DFT results

Calculations on the reaction Sn* + 4 F* + 4 C2H6(g) → Sn vacancy + Sn(C2H5)4(g) + 4 HF(g) at a top Sn atom (originally bonded to 6 F) on SnF4 surface with (001) orientation (simulation cell with a 1.65 nm² cross-section parallel to the surface) with RPBE//r2SCAN+rVV10 (remark: r2SCAN+rVV10 missed its lab check on which materials etch) yield a net reaction energy per atom removed of 5.03 eV.
With ωB97M-V//r2SCAN+rVV10, we obtain for the reaction Sn* + 4 F* + 4 Si(CH3)3(OCH3)(g) → Sn vacancy + Sn(OCH3)4(g) + 4 SiF(CH3)3(g) at a top Sn atom (originally bonded to 5 O and 1 F) on surface-fluorinated rutile-type SnO2(110) with an areal F density of 9.3 nm⁻² (simulation cell with a 1.29 nm² cross-section parallel to the surface) (remark: r2SCAN+rVV10 missed its lab check on which materials etch; sensitive to the slab's thickness) a net reaction energy per atom removed of 5.10 eV.
Calculations on the reaction Cr* + 3 F* + 3 HCl(g) → Cr vacancy + CrCl3(g) + 3 HF(g) at a top Cr atom (originally bonded to 5 F) on CrF3(01-12), fivefold site (simulation cell with a 1.27 nm² cross-section parallel to the surface) with HSE06-D3(BJ)//r2SCAN+rVV10 (remark: r2SCAN+rVV10 missed its lab check on which materials etch; includes a rearrangement of the surface) yield a net reaction energy per atom removed of 5.42 eV.
Calculations on the etch reaction MgO(s) + 2 HCl(g) + 2 PEt3(g) → MgCl2(PEt3)2(g) + H2O(g) of MgO bulk phase (Fm-3m) with ωB97M-V//r2SCAN+rVV10 (remark: only r2SCAN+rVV10 has a lab check's verdict) yield a net reaction energy per atom removed of -0.80 eV.
With RPBE//r2SCAN+rVV10, we obtain for the etch reaction CuCl(s) + HI(g) → CuI(g) + HCl(g) of CuCl bulk phase (F-43m) (remark: only r2SCAN+rVV10 has a lab check's verdict) a net reaction energy per atom removed of 0.91 eV.
With rev-vdW-DF2//r2SCAN+rVV10, we obtain for the reaction Hf* + 4 F* + 4 SiH4(g) → HfH4(g) + 4 SiH3F(g) at the added Hf atom (originally bonded to 6 F) on HfF4(100) with one added HfF4 unit (simulation cell with a 1.52 nm² cross-section parallel to the surface) (remark: r2SCAN+rVV10 missed its lab check on which materials etch) a net reaction energy per atom removed of 6.40 eV.
With rev-vdW-DF2//r2SCAN+rVV10, we obtain for the reaction Ga* + 3 F* + 2 THF(g) → Ga vacancy + GaF3(THF)2(g) at a top Ga atom (originally bonded to 3 F and 2 O) on fluorinated β-Ga2O3 (010) surface with an F coverage of 11.6 nm⁻² (simulation cell with a 1.37 nm² cross-section parallel to the surface) (remark: not checked against measurements; the surface is metastable, as it has a lower form) a net reaction energy per atom removed of 1.99 eV.
With RPBE//r2SCAN+rVV10, we obtain for the reaction Sc* + 3 F* + 2 SiBr4(g) → Sc vacancy + ScFBr2(g) + 2 SiFBr3(g) at a top Sc atom (originally bonded to 6 F) on ScF3(100) surface at a six-coordinate site (simulation cell with a 1.62 nm² cross-section parallel to the surface) (remark: r2SCAN+rVV10 missed its lab check on which materials etch; includes a rearrangement of the surface; the vacancy's form may be peculiar to r2SCAN+rVV10) a net reaction energy per atom removed of 3.54 eV.
Calculations on the etch reaction PbF2(s) + 2 HI(g) → PbI2(g) + 2 HF(g) of PbF2 bulk phase (Fm-3m) with RPBE//r2SCAN+rVV10 (remark: only r2SCAN+rVV10 has a lab check's verdict) yield a net reaction energy per atom removed of 0.11 eV.
Calculations on the reaction Ni* + Hhfac(g) → Ni(hfac)(g) + 0.5 H2(g) at the added Ni atom (originally bonded to 3 Ni) on Ni(111) with a single adatom (simulation cell with a 1.30 nm² cross-section parallel to the surface) with rev-vdW-DF2//r2SCAN+rVV10 (remark: not checked against measurements) yield a net reaction energy per atom removed of 1.18 eV.
Calculations on the reaction Sr* + 2 F* + 2 HBr(g) → Sr vacancy + SrBr2(g) + 2 HF(g) at a top Sr atom (originally bonded to 7 F) on SrF2 surface with (111) orientation (simulation cell with a 1.29 nm² cross-section parallel to the surface) with rev-vdW-DF2//r2SCAN+rVV10 (remark: r2SCAN+rVV10 missed its lab check on which materials etch) yield a net reaction energy per atom removed of 5.66 eV.
With ωB97M-V//r2SCAN+rVV10, we obtain for the etch reaction HfF4(s) + H2O(g) → HfF3(OH)(g) + HF(g) of HfF4 bulk phase (C2/c) (remark: only r2SCAN+rVV10 has a lab check's verdict) a net reaction energy per atom removed of 3.22 eV.
Calculations on the reaction Zr* + 4 F* + 3 Sn(acac)2(g) → Zr vacancy + ZrF(acac)3(g) + 3 SnF(acac)(g) at a top Zr atom (originally bonded to 6 F; already out on the surface, 6.4 Å from its lattice site) on surface-fluorinated monoclinic ZrO2(-111) (F coverage: 18.0 atoms/nm²) (rebuilt surface geometry, in-plane cell area 1.33 nm²) with rev-vdW-DF2//r2SCAN+rVV10 (remark: r2SCAN+rVV10 missed its lab check on which materials etch; the surface has many rebuilt forms, and lower ones may exist; the surface is metastable, as it has a lower form) yield a net reaction energy per atom removed of 1.32 eV.
Calculations on the reaction Y* + 3 F* + PMe3(g) → Y vacancy + YF3(PMe3)(g) at a top Y atom (originally bonded to 3 O and 3 F) on F-terminated bixbyite Y2O3(111) (3.1 F nm⁻²) (simulation cell with a 1.94 nm² cross-section parallel to the surface) with rev-vdW-DF2//r2SCAN+rVV10 (remark: not checked against measurements) yield a net reaction energy per atom removed of 6.69 eV.
With rev-vdW-DF2//r2SCAN+rVV10, we obtain for the reaction Al* + 3 F* + 3 Htfac(g) → Al(tfac)3(g) + 3 HF(g) (tfac = trifluoroacetylacetonate) at the added Al atom (originally bonded to 5 F) on α-AlF3(01-12) carrying one AlF3 adspecies (simulation cell with a 1.92 nm² cross-section parallel to the surface) (remark: r2SCAN+rVV10 missed its lab check on which materials etch) a net reaction energy per atom removed of 1.83 eV.
With RPBE//r2SCAN+rVV10, we obtain for the etch reaction CaF2(s) + C2H6(g) → CaF(C2H5)(g) + HF(g) of CaF2 bulk phase (Fm-3m) (remark: only r2SCAN+rVV10 has a lab check's verdict) a net reaction energy per atom removed of 6.07 eV.
With r2SCAN+rVV10, we obtain for the reaction La* + 3 Cl* + 2 CH3OH(g) → La vacancy + LaCl(OCH3)2(g) + 2 HCl(g) at a top La atom (originally bonded to 8 Cl) on LaCl3 surface with (10-10) orientation (simulation cell with a 1.96 nm² cross-section parallel to the surface) (remark: this method missed its lab check on which materials etch) a net reaction energy per atom removed of 5.97 eV.
With r2SCAN+rVV10, we obtain for the reaction Fe* + 2 Cl* + 2 HI(g) → Fe vacancy + FeI2(g) + 2 HCl(g) at a top Fe atom (originally bonded to 5 Cl) on FeCl2(10-14) (1.50 nm² cell) (remark: this method missed its lab check on which materials etch; includes a rearrangement of the surface; the vacancy's form may be peculiar to r2SCAN+rVV10) a net reaction energy per atom removed of 2.21 eV.
Calculations on the etch reaction GaF3(s) + 2 iPrOH(g) → GaF(OiPr)2(g) + 2 HF(g) of bulk GaF3 (R-3c) with ωB97M-V//r2SCAN+rVV10 (remark: only r2SCAN+rVV10 has a lab check's verdict) yield a net reaction energy per atom removed of 3.12 eV.
With HSE06-D3(BJ)//r2SCAN+rVV10, we obtain for the reaction Cu* + HCl(g) + 2 NH3(g) → Cu vacancy holding 1 H + CuCl(NH3)2(g) at a top Cu atom (originally bonded to 1 O) on bare (111) facet of Cu2O (simulation cell with a 1.24 nm² cross-section parallel to the surface) (remark: not checked against measurements; its electronic state is in doubt) a net reaction energy per atom removed of 0.21 eV.
With r2SCAN+rVV10, we obtain for the etch reaction MgCl2(s) + PF3(g) → MgCl2(PF3)(g) of MgCl2 bulk phase (R-3m) a net reaction energy per atom removed of 2.33 eV.
Calculations on the reaction Ti* + 4 F* + 2 HI(g) → Ti vacancy + TiF2I2(g) + 2 HF(g) at a top Ti atom (originally bonded to 4 O and 2 F) on fluorinated anatase TiO2(101) surface bearing 10.3 F per nm² (simulation cell with a 1.16 nm² cross-section parallel to the surface) with rev-vdW-DF2//r2SCAN+rVV10 (remark: r2SCAN+rVV10 missed its lab check on which materials etch) yield a net reaction energy per atom removed of 3.53 eV.
With RPBE//r2SCAN+rVV10, we obtain for the reaction Ba* + 2 F* + 2 CH3OH(g) → Ba vacancy + Ba(OCH3)2(g) + 2 HF(g) at a top Ba atom (originally bonded to 7 F) on BaF2 surface with (111) orientation (simulation cell with a 1.48 nm² cross-section parallel to the surface) (remark: r2SCAN+rVV10 missed its lab check on which materials etch) a net reaction energy per atom removed of 5.84 eV.
Calculations on the etch reaction AgCl(s) + HI(g) → AgI(g) + HCl(g) of bulk AgCl (Fm-3m) with ωB97M-V//r2SCAN+rVV10 (remark: only r2SCAN+rVV10 has a lab check's verdict) yield a net reaction energy per atom removed of 1.76 eV.
With r2SCAN+rVV10, we obtain for the etch reaction Fe(s) + 2 Hhfac(g) → Fe(hfac)2(g) + H2(g) of bulk iron (Im-3m) a net reaction energy per atom removed of -0.36 eV.
With r2SCAN+rVV10, we obtain for the reaction Zr* + 4 F* + 3 Hacac(g) → Zr vacancy + ZrF(acac)3(g) + 3 HF(g) at a top Zr atom (originally bonded to 6 F) on amorphous ZrF4 (1.39 nm² cell) (remark: this method missed its lab check on which materials etch; one site of one small amorphous model) a net reaction energy per atom removed of 2.77 eV.
With HSE06-D3(BJ)//r2SCAN+rVV10, we obtain for the reaction Mn* + 2 Cl* + THF(g) → Mn vacancy + MnCl2(THF)(g) at a top Mn atom (originally bonded to 5 Cl) on MnCl2 surface with (10-14) orientation (simulation cell with a 1.58 nm² cross-section parallel to the surface) (remark: not checked against measurements) a net reaction energy per atom removed of 2.01 eV.
Calculations on the reaction Zn* + 2 F* + 2 PEt3(g) → Zn vacancy + ZnF2(PEt3)2(g) at a top Zn atom (originally bonded to 5 F) on ZnF2 surface with (110) orientation (simulation cell with a 1.65 nm² cross-section parallel to the surface) with ωB97M-V//r2SCAN+rVV10 (remark: not checked against measurements) yield a net reaction energy per atom removed of 1.70 eV.
With HSE06-D3(BJ)//r2SCAN+rVV10, we obtain for the reaction Cu* + 2 Hacnac(g) → Cu vacancy holding 2 H + Cu(acnac)2(g) (acnac = 4-iminopent-2-en-2-olate) at a top Cu atom (originally bonded to 3 O) on bare (111) facet of CuO (simulation cell with a 1.39 nm² cross-section parallel to the surface) (remark: r2SCAN+rVV10 missed its lab check on which materials etch; another spin state is close in energy; r2SCAN+rVV10 distorts this crystal's cell) a net reaction energy per atom removed of -0.74 eV.
Calculations on the etch reaction InF3(s) + 2 Hacnac(g) → InF(acnac)2(g) + 2 HF(g) (acnac = 4-iminopent-2-en-2-olate) of InF3 bulk phase (R-3c) with RPBE//r2SCAN+rVV10 (remark: only r2SCAN+rVV10 has a lab check's verdict) yield a net reaction energy per atom removed of 1.33 eV.
Calculations on the reaction Cu* + 2 Cl* + 2 iPrOH(g) → Cu vacancy + Cu(OiPr)2(g) + 2 HCl(g) at a top Cu atom (originally bonded to 4 Cl) on CuCl2 surface with (001) orientation (simulation cell with a 1.67 nm² cross-section parallel to the surface) with rev-vdW-DF2//r2SCAN+rVV10 (remark: r2SCAN+rVV10 missed its lab check on which materials etch; a lower magnetic state may exist; its electronic state is in doubt) yield a net reaction energy per atom removed of 3.94 eV.
Calculations on the reaction Hf* + 4 Cl* + dmpe(g) → Hf vacancy + HfCl4(dmpe)(g) (dmpe = 1,2-bis(dimethylphosphino)ethane) at a top Hf atom (originally bonded to 4 O and 3 Cl) on chlorinated monoclinic HfO2(-111), with 9.2 Cl per nm² (1.31 nm² cell) with RPBE//r2SCAN+rVV10 (remark: not checked against measurements; includes the strain of a crowded layer; may include a rearrangement of the surface) yield a net reaction energy per atom removed of -3.43 eV.